DFT results

When YNi4B (P6/mmm) (-0.5% biaxial strain in the (0001) plane) is calculated with r²SCAN, the εzz (z normal to the (0001) plane) is 0.363 %.
When Co5Al (P-62m) (+1% biaxial strain in the (0001) plane) is calculated with GGA-PBEsol, the εzz (z normal to the (0001) plane) is -0.595 %.